{"compound": "Cu2SnSb", "space_group": "P-6m2", "method": "PET-OMat-S (machine-learned potential)", "formation energy per atom [eV/atom]": 0.00}